At the r2SCAN meta-GGA level, B2C6La (Pmmm, no. 47) shows a magnetic moment of 0.00 μ_B/atom. According to r2SCAN meta-GGA, As2Ru2Yb (I4/mmm, no. 139) has a magnetic moment of 0.00 μ_B/atom. According to r2SCAN meta-GGA, AgSTl (Pnma, no. 62) has a magnetic moment of 0.00 μ_B/atom. According to r2SCAN meta-GGA, Mg3Pb (Pm-3m, no. 221) has a magnetic moment of 0.00 μ_B/atom. At the r2SCAN meta-GGA level, K2MgO12V4 (P2_13, no. 198) shows a magnetic moment of 0.00 μ_B/atom. At the r2SCAN+rVV10 level, BaTe (Cmcm, no. 63) shows a magnetic moment of 0.00 μ_B/atom. According to r2SCAN meta-GGA, AuLiPSnSr (P4/nmm, no. 129) has a magnetic moment of 0.00 μ_B/atom. At the r2SCAN meta-GGA level, AgIP6 (P-1, no. 2) shows a magnetic moment of 0.00 μ_B/atom. At the DFT (PBE) level, C14 CaMg2 shows a magnetic moment of 0.00 μ_B/atom. At the r2SCAN meta-GGA level, P2Se6Sr2 (P2_1/c, no. 14) shows a magnetic moment of 0.00 μ_B/atom. At the r2SCAN+D4 level, BrCl3O3Ta2 (C2/m, no. 12) shows a magnetic moment of 0.00 μ_B/atom. According to r2SCAN meta-GGA, KO3RbSi (P2_1, no. 4) has a magnetic moment of 0.00 μ_B/atom. According to DFT (PBEsol), LiSn2 (P4/mmm, no. 123) has a magnetic moment of 0.00 μ_B/atom. At the r2SCAN+rVV10 level, Ba3Cl2O5W (Imm2, no. 44) shows a magnetic moment of 0.00 μ_B/atom. According to r2SCAN meta-GGA, BeGeN2 (Pna2_1, no. 33) has a magnetic moment of 0.00 μ_B/atom. According to r2SCAN+rVV10, BiSe (P4/nmm, no. 129) has a magnetic moment of 0.00 μ_B/atom.